{"compound": "tetragonal Ba2AgWO6", "space_group": "#87", "method": "r2SCAN+U", "theoretical VBM–CBM gap [eV]": 0.00}
{"compound": "triclinic Na4BeGaGe4O12(OH)", "space_group": "#1", "method": "r²SCAN", "magnetic moment [μB/atom]": 0.00}
{"compound": "monoclinic Bi7InS12", "space_group": "#6", "method": "r2SCAN+rVV10", "magnetic moment [μB/atom]": 0.00}
{"compound": "rhombohedral BeGa2O4", "space_group": "#148", "method": "r2SCAN+rVV10", "average volume per atom [Å³/atom]": 11.0}